Formula	Space group	Case	Method	DOS within ~0.2 eV of E_F [states/eV per atom]	Energy difference ΔE with respect to the unstrained lattice [meV/atom]	Uniaxial stress (tension positive) [GPa]
ZrTa2	I4/mmm	+3% uniaxial strain along [001]	DFT (PBE)	1.293	6.783	3.468